DFT results

Formula; Symmetry; Functional; Result
rhombohedral ZrBi2SrO6; R3, #146; r2SCAN shifted to the HSE06 gap; "n(E ⊥ c) at 589 nm 2.32; real part of the refractive index for E ∥ c at 589 nm 2.26"
cubic Mn4ZnSe8; F-43m, #216; r2SCAN + spin-orbit coupling; spin-only magnetisation 0.57 T
hexagonal Ga2PtRhTi2; P-6m2, #187; r²SCAN; "⟨q_Bader⟩(Ti) 1.34 e; ⟨q_Bader⟩(Rh) -1.29 e; ⟨q_Bader⟩(Pt) -1.60 e; ⟨q_Bader⟩(Ga) 0.11 e"
GdCuZn2; Cmcm; r²SCAN; "Zn 3d electron count per atom (filled states) 9.9; centroid of the occupied Zn 3d PDOS (EF = 0) -7.36 eV"